First-principles data

Task: estimate the r2SCAN molecular dynamics result for one impact of a neutral 25 eV Ne atom on MoS$_{2}$ (monolayer) (normal incidence, impact parameters 1.44 and 1.89 Å to two top-layer S atoms, slab at 0 K, depth measured from the topmost host atom, positive inward) (remark: one trajectory, not a mean).
Answer: kinetic energy of the slab (at 212.9 fs) 11.29 eV and kinetic energy of the slab (at 424.9 fs) 11.25 eV

Task: estimate the r2SCAN molecular dynamics result for one impact of a neutral 25 eV Ar atom on α-quartz SiO$_{2}$(0001) with 9.7 geminal silanol groups/nm², dosed with 5.6 HCl/nm² (polar angle 0°, aim 0.1 Å from highest Si, trajectory clearing Cl at 0.6 Å above the top by 1.22 Å and Si at 1.1 Å below the top by 0.10 Å, T$_{slab}$ = 0 K, depth origin at the host's highest atom, positive downward) (remark: the total energy wasn't well conserved; one trajectory, not a mean).
Answer: kinetic energy of the slab (at 329.4 fs) 5.52 eV and kinetic energy of the slab (at 532.6 fs) 3.65 eV

Task: estimate the r2SCAN molecular dynamics result for one impact of a neutral 50 eV Ar atom on bare Mo(110) surface (incidence angle 75° from the surface normal, impact parameters 1.79 and 1.24 Å to two top-layer Mo atoms, slab at 0 K, depth measured from the topmost host atom, positive inward) (remark: one trajectory, not a mean).
Answer: kinetic energy of the slab (at 25.9 fs) 0.00 eV, kinetic energy of the slab (at 30.1 fs) 0.00 eV, kinetic energy of the slab (at 61.4 fs) 0.16 eV, kinetic energy of the slab (at 94 fs) 0.58 eV, kinetic energy of the slab (at 128 fs) 0.31 eV and kinetic energy of the slab (at 161.9 fs) 0.36 eV

Task: estimate the r2SCAN molecular dynamics result for one impact of a neutral 25 eV Ar atom on β-Si$_{3}$N$_{4}$(0001) functionalized with 6.0 Si–H bonds per nm² and 6.0 NH per nm² (incidence ⊥ surface, H 0.10 Å off the incident axis at height 0.6 Å, N 0.53 Å off it at depth 0.2 Å, slab T = 0 K, depth from the top host atom (+ below, − above)) (remark: one trajectory, not a mean).
Answer: kinetic energy of the slab (at 210.8 fs) 5.55 eV and kinetic energy of the slab (at 251 fs) 5.80 eV

Q: What does r2SCAN molecular dynamics give for one impact of a neutral 25 eV Ar atom on initially bare monoclinic HfO2(-111), after adding 10.7 HF per nm² (normal incidence (θ = 0°), target point 0.1 Å from the highest Hf atom, passing 1.08 Å from F 1.5 Å above the top and 1.79 Å from F 0.9 Å above the top, slab held at 0 K, depth below the uppermost host atom (negative values above it)) (remark: the total energy wasn't well conserved; one trajectory, not a mean)?
A: The kinetic energy of the slab (at 44 fs) is 13.25 eV, the kinetic energy of the slab (at 57.5 fs) is 10.46 eV, the kinetic energy of the slab (at 71 fs) is 9.43 eV, the kinetic energy of the slab (at 83.6 fs) is 9.70 eV, the kinetic energy of the slab (at 124.1 fs) is 6.95 eV and the kinetic energy of the slab (at 490.3 fs) is 4.92 eV.

Task: estimate the r2SCAN molecular dynamics result for one impact of a neutral 15 eV Ar atom on monolayer of WSe2 (incident along the normal, aimed at a point 0.1 Å from the highest atom, which is Se, on a line that passes 0.10 Å from Se at the top and 1.81 Å from W 1.7 Å below the top, slab at 0 K, depths below the host's highest atom, negative above it) (remark: one trajectory, not a mean).
Answer: kinetic energy of the slab (at 68.4 fs) 5.25 eV, kinetic energy of the slab (at 86.9 fs) 8.20 eV, kinetic energy of the slab (at 105.4 fs) 5.83 eV, kinetic energy of the slab (at 151.3 fs) 2.60 eV and kinetic energy of the slab (at 662.5 fs) 3.72 eV

Task: estimate the r2SCAN molecular dynamics result for one impact of a neutral 35 eV Ar atom on unsupported monolayer h-BN (polar angle 0°, impact parameter 0.71 Å relative to the outermost B and 0.73 Å relative to the outermost N, 0 K, depth referenced to the highest host atom (negative above)) (remark: one trajectory, not a mean).
Answer: kinetic energy of the slab (at 1 fs) 0.00 eV, kinetic energy of the slab (at 6 fs) 0.00 eV, kinetic energy of the slab (at 11 fs) 0.04 eV, kinetic energy of the slab (at 16.4 fs) 1.28 eV, kinetic energy of the slab (at 21.9 fs) 9.64 eV and kinetic energy of the slab (at 25.6 fs) 17.32 eV